crystal & system & functional & remark & result \\
\hline
F_O in amorphous In-Zn oxide (In:Zn = 1:2) & former O site (4 × Zn, originally 1.88, 1.92, 1.94, 2.12 Å), EF at CB edge, vs. 1/2 F2 and 1/2 O2 & HISS & a learned potential made the glass; not checked against measurements; one site in one model & formation energy (charge +1) -1.04 eV; formation energy (charge -1) 1.05 eV \\
substitutional hydrogen on an oxygen site, H_O, in amorphous indium gallium zinc oxide (In:Ga:Zn = 4:2:3) & site-averaged, EF at the CBM, relative to ½O2 and ½H2 & HSE06 & a learned potential made the glass; not checked against measurements; some of its traps are shallow in r2SCAN, and may ionise in a larger cell & formation energy (charge -1) 4.67 eV \\